DFT results

r2SCAN+rVV10 run on silver zinc platinum sulfide Ag2ZnPtS4 (P2/c) finished: cell volume per atom = 19.5 Å^3/atom
r2SCAN+U run on CaCu3HfTc3O12 (R-3) finished: net magnetic moment μ = 0.30 Bohr magnetons per atom
DFT-r2SCAN run on Ruddlesden-Popper strontium orthostannate (I4/mmm) finished: density ρ = 5.72 g cm⁻³, E_coh = 5.24 eV per atom
r2SCAN0 run on Li2Ca2NdYF12 (P1) finished: E_form = -4.19 eV per atom